Simulation summary

rev-vdW-DF2 gives the band of the O-H stretch of hydrogen-bonded OH bonded to Si (one mode per cell) at the reacting site after the step O-SiMe3* + ZrCl4 → O-ZrCl3* + SiMe3Cl (earlier: SiMe3(NMe2) binds at O-H and loses NMe2 as HNMe2) on α-cristobalite SiO2(101) surface with 4.9 single silanol groups per nm² (simulation cell of 1.6 nm²) (remark: such values missed their lab check in r2SCAN+rVV10; the product may have lower forms) a harmonic vibrational frequency of 3475 cm⁻¹.